Computed values

formula; case; theory; remark; result
bare AlN (10-10) substrate; "C atom (in C3H9Si; bonded to 3 H and Si; one of 2 alike) of the adsorbed product of the step SiMe3(NMe2) → SiMe3* + NMe2*, θ = 1.08 nm⁻²"; r2SCAN ΔSCF on r2SCAN+rVV10 geometries; "not checked against measurements; the product may have lower forms"; initial-state C 1s CLS (ref.: C bonded to 3 H and Si in gas-phase DMATMS) 0.26 eV
bare Mo(110); C atom (bonded to 3 H and C) of intact adsorbed Si(nPr)(OMe)3, coverage 0.65 per nm²; r2SCAN ΔSCF on r2SCAN+rVV10 geometries; "not checked against measurements; at best metastable, as a reacted form is lower"; initial-state part of the C 1s shift (relative to C bonded to 3 H and C in gaseous Si(nPr)(OMe)3, after adding the adsorbate-free surface's work function) 1.84 eV
hydroxylated (0001) surface of α-Al2O3 with a bridging OH density of 15.3 nm⁻²; "C atom (in C9H24HfN3; bonded to 2 H, N and C; one of 3 alike) of the adsorbed product of the step O-H* + Hf(NEtMe)4 → O-Hf(NEtMe)3* + HNEtMe, θ = 0.73 nm⁻²"; r2SCAN ΔSCF on r2SCAN+rVV10 geometries; "not checked against measurements; the product may have lower forms"; initial-state C 1s CLS referenced to C bonded to 2 H, N and C in Hf(NEtMe)4 vapor -0.67 eV
bare cubic TaN(100), distorted; "C atom (bonded to 2 H, N and C; one of 4 alike) of intact adsorbed Zr(NEtMe)4, coverage 0.65 per nm²"; r2SCAN ΔSCF on r2SCAN+rVV10 geometries; "not checked against measurements; the thin slab distorts; the surface is metastable, as it has a lower form; the slab is probably too thin, so it may be 0.4 eV off"; initial-state part of the C 1s shift (relative to C bonded to 2 H, N and C in gaseous Zr(NEtMe)4, after adding the adsorbate-free surface's work function) 1.08 eV